DFT results

At the DFT (PBEsol) level, La₃IrPt₂Sn₃ intermetallic (P6̄2m) shows a logarithmic average phonon frequency ω_log of 11.5 meV and a λ × mean-squared phonon energy of 36 meV².
At the DFT (PBEsol) level, ScPd2Be3 (P6/mmm) shows a logarithmic average phonon frequency ω_log of 21.7 meV, a clean-limit London penetration depth of 45 nm, a coherence length ξ of the defect-free superconductor of 41 nm, a superconducting gap anisotropy on the Fermi surface of 105 % and a λ × mean-squared phonon energy of 631 meV².
At the DFT (PBEsol) level, the scandium zirconium cobalt silicide ScZrCo₄Si₄ (P4/mmm) shows a logarithmic average phonon frequency ω_log of 25.6 meV and a λ × mean-squared phonon energy of 203 meV².